Calculated properties

Formula, Case, Functional, Remark, l = 0 component of the spin population in the atom's PAW augmentation sphere [electrons], on-site p spin magnetisation within the PAW radius [electrons], d-orbital spin population in the atom's PAW sphere [electrons]
am-InGaZnO4, "In atom (neighbours O at 2.06, 2.10, 2.10, 2.18 and 2.21 Å; nearest metal In at 3.17 Å; 4.57 Å from the defect) at an O vacancy (charge +1; the missing O was bonded to 2 In and 1 Ga; nearest metals In at 1.9 Å, In at 2.0 Å, Ga at 2.6 Å, Ga at 2.7 Å and In at 3.5 Å)", LAK on r²SCAN geometries, a learned potential made the glass, 0.001, 0.000, 0.000
amorphous gallium-zinc oxide (1:1 Ga:Zn), "Ga atom (neighbours O at 1.88, 1.88 and 1.89 Å; nearest metal Zn at 2.94 Å; 1.81 Å from the defect) with the most spin in its sphere at an O vacancy (charge +1; the missing O was bonded to 2 Ga and 1 Zn; nearest metals Ga at 1.8 Å, Zn at 2.5 Å, Ga at 2.7 Å, Zn at 3.6 Å and Ga at 3.7 Å)", HSE06 on r²SCAN geometries, a learned potential made the glass; this form is never the stable one in HSE06, 0.184, 0.132, 0.003